Calculated properties

We ran rev-vdW-DF2 on dissociation of cyclic CH(SiH3)CHCHCHCH* into (Cp)* + SiH3* on Si-terminated CoSi2(111) (remark: not checked against measurements) and found that its reaction energy (each species adsorbed separately) is -0.69 eV.

When gaseous SeH(SH)⁻ (doublet, anion of: hydrido(sulfanyl)selenium) is calculated with ωB97X-D3(BJ), the Hirshfeld charge on the Se atom is -0.48 e, the Hirshfeld charge on the lone H on the central Se is -0.02 e, the Hirshfeld charge on the sulfanyl ligand is -0.51 e, the Hirshfeld spin population on the Se atom is 0.52, the Hirshfeld spin population on the lone H on the central Se is 0.01 and the Hirshfeld spin population on the sulfanyl ligand is 0.47.